Compound  Space group  System  Theory  Remark  Result
the gas-phase dissociative electron attachment e⁻ + MoO2Cl2(AsH3) → MoOCl2(AsH3) + O⁻  -  -  B2GP-PLYP-D3(BJ)//ωB97X-D3(BJ)  not checked against measurements; a ground state's spin is unsure  reaction threshold energy from thermochemistry at 0 K 4.53 eV
amorphous In-Ga-Zn oxide (In:Ga:Zn = 2:1:1)  -  O atom (neighbours In at 2.05 Å (which has 5 O), Ga at 2.07 Å (5 O), In at 2.24 Å (6 O), In at 2.31 Å (5 O)), defect-free, quenched sample 1, 1 eV broadening, energy scale calibrated to ZnO's measured peak  r2SCAN with half a core hole  not checked against measurements; a learned potential made the glass  O K-edge absorption cross section at the 1st of 3 peaks 1.35 Mb; absolute height of the 2nd of 3 peaks in the oxygen K-edge absorption spectrum 1.09 Mb; O K-edge absorption cross section at the 3rd of 3 peaks 0.44 Mb
diffusion of the Co vacancy along the coincidence interface of B20 CoSi(001) with two sheets of graphene  -  4:15 surface unit cell match, twist angle 15°, graphene strain 0.8% and -3%  rev-vdW-DF2  the same calculation in r2SCAN missed its lab check; an idealized interface; not relaxed in its magnetic state; the saddle's electronic state is unsure; the interface was relaxed in a higher electronic state  lowest-direction migration energy relative to bulk -0.84 eV; migration barrier in the easiest direction minus the bulk's, plus the segregation energy -1.38 eV
gas-phase ion-pair formation e⁻ + iPrOH → OiPr⁺ (rearranged) + H⁻ + e⁻  -  parent molecule: isopropanol  r2SCAN-D4//ωB97X-D3(BJ)  not checked against measurements  reaction threshold energy from thermochemistry at 0 K 9.23 eV
OH-terminated amorphous HfO2 (6.7 OH nm⁻²)  -  inhibitor layer of acetic acid (bound by AcOH + OH* → C2H3O2* + H2O), 0.8 molecules per nm² in a 1.19 nm² surface cell  r2SCAN+rVV10  one patch of a glass that a learned potential made  surface coverage θ from the molecules' van der Waals radii 0.14; largest opening diameter 10.1 angstrom; mean h_top of the molecules, measured from the surface 2.2 angstrom
Cu (111), bare  -  reaction [C4H9S]* + Hf(OiPr)4 → OiPr* + [C4H9S]Hf(OiPr)3 (Hf(OiPr)4 = tetraisopropoxohafnium) at a full inhibitor layer of butanethiol (bound by BuSH → C4H9S* + ½ H2; 6.1 per nm²), less one molecule per cell,, simulation cell cross-section 1.48 nm²  r2SCAN+rVV10  not checked against measurements; a higher saddle may lie on the way; a surface atom is drawn up, over an unknown barrier; an inhibitor lifts off the surface, over an unknown barrier; from a constrained structure, not a true saddle; the true top may be higher  E_TS relative to the separated reactants 2.31 eV; transition-state energy relative to the adsorbed state 3.22 eV
Me-amd adsorbed on Ru(0001)  -  Me-amd: N,N'-dimethylacetamidinate  RPBE//rev-vdW-DF2  the same calculation in rev-vdW-DF2 missed its lab check  ΔE_f (vs. CH4(g), NH3(g), H2(g)) 4.89 eV
Hf0.5Zr0.5O2 (polar orthorhombic, No. 29) doped with Y on 3.12% of cation sites and H on 1.56% of anion sites  -  stress-free, one Zr16Hf15YO63H SQS, monodomain, 1 = long axis, 3 = polarization direction with fluorite as the nonpolar reference  DFT (r2SCAN)  not checked against measurements  piezoelectric stress coefficient e33 -1.33 C/m2; piezoelectric stress coefficient e31 -1.78 C/m2; piezoelectric stress coefficient e32 -1.63 C/m2; piezoelectric stress coefficient e15 -0.27 C/m2; piezoelectric stress coefficient e24 0.66 C/m2
(0001)-oriented β-Si3N4 with surface concentrations of 6.0 × 10¹⁴ NH2/cm² and 6.0 × 10¹⁴ NH/cm²  -  C atom (in C2H7GaN; bonded to 3 H and C) of the adsorbed product of the step N-GaEt2* + NH3 → N-GaEt(NH2)* + C2H6 (earlier: GaEt3 binds at N-H and loses Et as C2H6), adsorbed at a surface density of 0.67 × 10¹⁴ per cm²  r2SCAN ΔSCF on r2SCAN+rVV10 geometries  not checked against measurements; the product may have lower forms  carbon 1s core-electron binding energy shift (ΔCEBE) relative to the C site bonded to 3 H and one C in gaseous Ga(C2H5)3 -1.44 eV; initial-state part of the C 1s shift (relative to C bonded to 3 H and C in gaseous GaEt3) -0.50 eV; final-state (screening) part of the C 1s shift (relative to C bonded to 3 H and C in gaseous GaEt3) -0.94 eV
Mo (110), bare  -  reaction Ru(tmm)(CO)3 → C7H5O3Ru* + H* (by C-H scission; Ru(tmm)(CO)3 = tricarbonyl(trimethylenemethane)ruthenium) at a full inhibitor layer of ethanol (bound by EtOH → C2H5O* + ½ H2; 5.9 per nm²), simulation cell cross-section 1.54 nm²  rev-vdW-DF2//r2SCAN+rVV10  not checked against measurements; an unconfirmed saddle; the inhibitors move aside, over an unknown barrier  E_TS relative to the separated reactants 0.49 eV; transition-state energy relative to the adsorbed state 0.84 eV; change in transition-state energy due to the inhibitor (inhibited − uninhibited, most favorable site on each) 5.09 eV
amorphous indium gallium zinc oxide with an atomic ratio of In:Ga:Zn = 1:3:2  -  O atom (bonded to 1 In and 2 Ga; to 2 Ga without the defect; 2.57 Å from the defect) at an O vacancy holding one H (charge -1; as H on metal; the missing O was bonded to 2 In and 1 Ga; nearest metals In at 1.4 Å, In at 1.8 Å, Ga at 2.3 Å, Zn at 3.4 Å and Zn at 3.4 Å)  DFT (r2SCAN)  such values missed their lab check; a learned potential made the glass; metals trap two of the electrons, and in HSE06 such forms are almost never as stable as charge +1  ¹⁷O quadrupole coupling C_Q (eQV_zz/h) 4.27 MHz; quadrupolar asymmetry parameter η_Q 0.39
hcp Pb  P63/mmc  -  TASK  not checked against measurements; the lattice has imaginary phonons at 295 K in one or more functionals  Sharvin conductance per unit area through the (0001) plane 0.888 ×10¹⁵ S/m²; Sharvin conductance per unit area through the (10-10) plane 0.822 ×10¹⁵ S/m²; Sharvin conductance per unit area through the (11-20) plane 0.797 ×10¹⁵ S/m²; Sharvin conductance per unit area through the (10-11) plane 0.873 ×10¹⁵ S/m²; orientation-averaged ballistic conductance per unit area 0.865 ×10¹⁵ S/m²
orthorhombic tantalum(V) nitride  -  chlorine interstitial defect, Cl chemical potential of -1.58 eV relative to its elemental reference  r2SCAN with HSE06 band edges  a lower state may be missing; not checked against measurements  formation energy at the VBM for charge state +1 2.89 eV; formation energy at the VBM for charge state 0 3.82 eV; formation energy at the VBM for charge state -1 4.52 eV; formation energy with the Fermi level at midgap 3.39 eV
AlHCl2 adsorbed on Al-terminated Al3Ti(110)  -  -  rev-vdW-DF2  this method missed its lab check  chemisorption or physisorption energy (negative if bound) -1.95 eV; formation energy w.r.t. Al(s) + HCl(g) + H2(g) -3.62 eV
amorphous HfO2 on monolayer MoS2  -  O atom (bonded to 3 Hf at 1.96 to 2.19 Å; 2.3 Å from the defect's centre; 1.7 Å into the amorphous HfO2 from the interface) at an O vacancy (charge +2; 2.1 Å into the amorphous HfO2 from the interface) in a stack  r2SCAN ΔSCF on HSE06+D3(BJ) geometries  atoms' shifts narrowly missed their lab check; one small model of the interface  O 1s CLS vs. mean BE inside defect-free a-HfO2 0.97 eV
the gas-phase dissociative ionization e⁻ + YH2(OH) → YH(OH) + H⁺ + 2 e⁻  -  -  PBE0-D3(BJ)//ωB97X-D3(BJ)  not checked against measurements  reaction threshold energy from thermochemistry at 0 K 16.48 eV
gas-phase reaction ZrCl2(NMe2)2 → ZrCl(NMe2)2 + Cl  -  -  r2SCAN-D4//PBE0-D3(BJ)  not checked against measurements  reaction enthalpy for bond cleavage at 298 K 505.3 kJ mol⁻¹
hexagonal titanium diboride (TiB2)  P6/mmm, hexagonal  copper-on-titanium substitution, chemical-potential range limited by precipitation of the pure elements or by vacancies forming spontaneously, without other compounds as competing phases  DFT (r2SCAN)  not checked against measurements; may not be converged with the cell's size  heat of solution of bulk copper at the Ti-rich limit 5.15 eV; heat of solution of bulk copper at the B-rich limit 1.79 eV
Ta2N  P-3m1  -  PBEsol + Boltzmann transport  the same calculation in r2SCAN missed its lab check  a-axis phonon-limited resistivity at 373 K 22.5 micro-ohm cm; phonon-limited electrical resistivity along c at 373 K 14.1 micro-ohm cm; phonon-limited electrical resistivity at 373 K, averaged over directions 18.8 micro-ohm cm
layered hexagonal (held flat) Al0.75Sc0.25N with Ca on 6.25% of the cation sites and compensating vacancies on 2.08% of the N sites  -  stress-free, one quasi-random Al33Sc12Ca3N47 cell  DFT (r2SCAN)  not checked against measurements  relative energy with respect to the wurtzite phase 92.3 meV per formula unit
silicon (Si)  -  complex formed by a nitrogen interstitial defect and a substitutional tin dopant, charge 0, spin 1/2, about Cs symmetry, nucleus: Si with 1 N at 1.76 Å and 3 Si at 2.33 to 2.44 Å, 3.05 Å from the atom with the most spin  hybrid DFT (HSE06)  sensitive to the k-mesh  N↑ − N↓ in the atom's Voronoi cell 0.010 electrons; atomic s spin population ρ_s (PAW sphere) 0.005 electrons; spin-up minus spin-down p occupation in the atom's PAW sphere 0.002 electrons; N_d↑ − N_d↓ in the atom's PAW sphere 0.001 electrons
ligand-exchange intermediate for MoOCl3(g) + AlH3(g) → MoH(O)Cl2(g) + AlH2Cl(g)  -  doublet, with both the old and the new bonds  PBE0-D3(BJ)//ωB97X-D3(BJ)  not checked against measurements  ΔH(298 K) relative to separated reactants -154.1 kJ mol⁻¹
an extra C atom in amorphous Ta4N5  -  mean over cells, without zero-point energy  DFT (r2SCAN)  not checked against measurements; the glass itself settled at a site, which makes this unsure; for H in metallic glasses such barriers are mostly above the measured ones; a learned potential made the glass  activation energy for diffusion Q_d 3.40 eV
MoOI adsorbed on Si-terminated hexagonal MoSi2(10-11)  -  -  r2SCAN+rVV10//rev-vdW-DF2  the same calculation in rev-vdW-DF2 missed its lab check on binding energies  harmonic free energy of adsorption at 10 Pa and 200 °C -4.03 eV; harmonic free energy of adsorption at 10 Pa and 300 °C -3.72 eV; harmonic free energy of adsorption at 10 Pa and 400 °C -3.42 eV
hydrogenated amorphous carbon (a-C:H) with 36% H (modelled as C96H54)  -  one NO molecule  transition-state theory on rev-vdW-DF2 on r2SCAN+rVV10 geometries  not checked against measurements; the glass is a bond-switching model; the search can miss sites where the gas takes an electron or reacts; uncertain by an order of magnitude or more; a real film may be far more permeable; in some cells a lower path may be missing, or the barrier is only a lower bound for its path, or the gas reacts beyond the saddle  5-cell median of log₁₀ permeability at 200 °C in the dilute limit, with permeability in mol·m/(m²·s·Pa) -29.7; 5-cell median of log₁₀ permeability at 400 °C in the dilute limit, with permeability in mol·m/(m²·s·Pa) -25.4
cubic PtHg4  Im-3m, cubic  cell and coordinates from the r²SCAN meta-GGA  r2SCAN+SOC  -  ρλ at constant λ 40.7 ×10⁻¹⁶ Ω m²
tetragonal PtPb4  P4/nbm, tetragonal  cell and coordinates from the r²SCAN meta-GGA  hybrid DFT (HSE06)  -  average Fermi velocity 8.33 ×10⁵ m/s
bare Ir(111)  -  reaction NH3 → NH2* + H* (dissociative adsorption), 1.02 nm² cell  r2SCAN+rVV10  -  change in activation energy on including ZPE, with the adsorbed state as the initial state -0.24 eV; zero-point energy correction to the transition-state energy relative to the separated reactants -0.12 eV; zero-point energy correction to the adsorption energy before reaction 0.13 eV; zero-point correction to ΔE_rxn, from the separated reactants to the product -0.01 eV
Ca-substituted polar orthorhombic HfO2 with Ca on 3.12% of cation sites and 1.56% of the O sites vacant to compensate it  -  stress-free, one SQS (Hf31CaO63), homogeneous switching, polar layers become spacers and spacers become polar  r2SCAN+rVV10  another path to the same state is lower  transition-state cell volume normalised by the number of cation sites 35.39 Å³; calculated energy gap (at the transition state) 4.2 eV
amorphous InGaZnO4 quenched at 3 K/ps  -  O atom (neighbours Zn at 1.96 Å (which has 4 O), In at 2.04 Å (4 O), In at 2.13 Å (6 O), Zn at 2.15 Å (3 O); 2.62 Å from the defect) at an O vacancy (charge 0; the missing O was bonded to 1 In, 1 Ga and 2 Zn; nearest metals Zn at 1.7 Å, Ga at 1.8 Å, Zn at 2.3 Å, In at 2.4 Å and Zn at 2.9 Å), spectrum broadened by 1 eV, photon energies calibrated using the experimental ZnO peak  r2SCAN with a full core hole  such values missed their lab check; a learned potential made the glass  O K-edge onset energy (σ = 0.25 Mb) 531.22 eV; O K-edge XAS intensity-weighted average energy (IWAE, 528–548 eV) 538.33 eV; 1st peak energy in O K-XANES (of 4 peaks) 535.0 eV; position of the 2nd of 4 oxygen K-edge absorption peaks 537.5 eV; E_peak (O K-edge absorption, peak 3 of 4) 540.1 eV; location of the 4th of 4 maxima in the O K-edge absorption cross-section 544.3 eV
glassy In2O3  -  O atom (bonded to 3 In at 2.05 to 2.09 Å), quenched structure 4, no defects  r2SCAN with semicore states  such values missed their lab check; a learned potential made the glass  ¹⁷O quadrupole coupling C_Q (eQV_zz/h) 4.45 MHz
Kr–Hf pair (neutral atoms, isolated)  -  lowest-lying state found, unrestricted orbitals  scalar-relativistic PBE0  unlike r2SCAN's  N_α − N_β at R = 1.2 Å 2; N_α − N_β at R = 1.3 Å 2; N_α − N_β at R = 1.4 Å 2; N_α − N_β at R = 1.5 Å 2; N_α − N_β at R = 1.6 Å 2